Compound	Case	Functional	Remark	Result
niobium disilicide–O-terminated diamond (001) interface	-	DFT (r2SCAN)	-	interfacial energy -1.73 J/m^2
titanium carbide (100) [Fm3̄m]/scandium vanadate (110) [I4₁/amd] junction	-	r2SCAN+rVV10	-	shortest interatomic distance across the interface 1.79 Å; interface dipole Δ -0.45 eV
largely disordered Ca₃Au in contact with a-HfO₂, interfacial oxygen 7 nm⁻²	-	DFT (r2SCAN)	a learned potential made the glass	vacuum work function of the electrode cleaved from the insulator 3.086 eV
a-Hf₀.₉La₀.₁O₁.₆₇N₀.₁₉/3C-SiC interface	-	r2SCAN with hybrid band edges	a learned potential made the glass; this method failed its lab check	conduction-band offset ΔEc (barrier for electrons) 2.077 eV; valence-band offset ΔEv (barrier for holes) 0.805 eV
hafnium (0001) [P6₃/mmc] on RbHoO₂ (101̄4) [R3̄m]	-	r2SCAN+rVV10 with HSE06 band edges	this method failed a lab check: a barrier's change between two metals on one substrate; 4f levels left out	Ec − EF at the interface 0.62 eV; EF − Ev at the interface 4.45 eV
C2/m Al2O3(100) on Fm-3m LiBr(110)	-	r2SCAN+rVV10 with HSE06 band edges	-	VBO (Al₂O₃ relative to LiBr) -0.39 eV; CBO (Al₂O₃ relative to LiBr) 0.11 eV
crystalline zinc in contact with a-Al₂O₃	-	r2SCAN with HSE06 band edges	a learned potential made the glass; doubtful	EF − Ev at the interface 4.293 eV
titanium aluminide (110) [P4/mmm]/SrPd₅ (101̄0) [P6/mmm] junction	-	r2SCAN+rVV10	-	ideal work of separation (W_sep) 4.27 J/m^2; shortest interatomic distance across the interface 2.30 Å; interfacial contact potential -1.12 eV
SrPd₂ (100) [Fd3̄m]/tin monoxide (001) [P4/nmm] junction	-	r2SCAN+rVV10	-	shortest interatomic distance across the interface 2.64 Å; interface dipole Δ -0.03 eV
antimony (0001) coating on X1 oxyorthosilicate-type lanthanum oxyorthosilicate (100)	-	r2SCAN+rVV10	-	equilibrium interfacial distance d0 2.79 Å
cadmium diphosphide (100) [Pna2₁]/yttrium oxide (110) [Ia3̄] heterointerface	-	r2SCAN+rVV10 with HSE06 band edges	-	VBO (CdP₂ relative to Y₂O₃) 2.42 eV; CBO (CdP₂ relative to Y₂O₃) -1.14 eV
aluminum phosphide (110) [F4̄3m]/lithium peroxide (112̄0) [P6₃/mmc] heterointerface	-	r2SCAN+rVV10 with HSE06 band edges	-	VBO (AlP relative to LiO) 1.86 eV; CBO (AlP relative to LiO) -0.23 eV
N in place of Sb at the interface of InAs on GaSb(001)	1.33×10¹⁴ per cm²	DFT (r2SCAN)	-	segregation energy E_seg from the GaSb interior -0.32 eV; band offset shift (InAs − GaSb) 0.11 eV
LaZn (100) [Pm3̄m]/SnF₃ (100) [Fm3̄m] junction	-	r2SCAN+rVV10	-	shortest interatomic distance across the interface 2.29 Å; interface dipole Δ -1.58 eV
YLuO₃–SrZrₓTi₁₋ₓO₃ (x = 0.25) heterointerface, strained to YLuO₃ (001)	-	a dielectric-dependent hybrid + spin-orbit coupling	this method failed a lab check: barrier for electrons	CBO (SrZr₀.₂₅Ti₀.₇₅O₃ relative to YLuO₃) -2.997 eV
KₓNa₁₋ₓTaO₃ (x = 0.5)–lanthanum scandate heterointerface, strained to K₀.₅Na₀.₅TaO₃ (001)	-	a dielectric-dependent hybrid + spin-orbit coupling	this method failed a lab check: barrier for electrons	CBO (LaScO₃ relative to K₀.₅Na₀.₅TaO₃) 2.481 eV
Ca0.5Pb0.5TiO3/Sr0.5Ca0.5TiO3 on SrTiO3(001)	-	a dielectric-dependent hybrid + spin-orbit coupling	this method failed a lab check: barrier for electrons	CBO (Sr₀.₅Ca₀.₅TiO₃ relative to Ca₀.₅Pb₀.₅TiO₃) 0.131 eV
HoHg (110) [Pm3̄m]/antimony telluride (0001) [R3̄m] junction	-	r2SCAN+rVV10	this method failed a lab check: work of separation	ideal work of separation (W_sep) 1.16 J/m^2
titanium disilicide (010) [Cmcm]/yttrium dihydride (110) [Fm3̄m] junction	-	r2SCAN+rVV10	-	ideal work of separation (W_sep) 2.49 J/m^2; shortest interatomic distance across the interface 1.98 Å; interfacial contact potential 1.86 eV
Y₂In–AlGaN₂ (0001̄) interface	-	DFT (r2SCAN)	-	interfacial energy 0.80 J/m^2
silver orthosilicate (101) [P4₂/n]/SrCuAs (112̄0) [P6₃/mmc] junction	-	r2SCAN+rVV10	-	ideal work of separation (W_sep) 2.49 J/m^2; shortest interatomic distance across the interface 1.97 Å; interface dipole Δ 0.99 eV
monolayer PtTeSe stacked on monolayer tungsten diselenide	-	r2SCAN+rVV10 with HSE06 band edges	-	CBO (PtTeSe relative to WSe₂) -0.918 eV
yttrium dicarbide–α-Ga₂O₃ (0001) interface	-	r2SCAN with HSE06 band edges	this method failed its lab check	Ec − EF at the interface -0.50 eV; EF − Ev at the interface 5.12 eV
I4/mmm TiAl3(101) on Ibam Ba2ZnAs2(110)	-	r2SCAN+rVV10	-	shortest interatomic distance across the interface 2.47 Å; interface dipole Δ 2.61 eV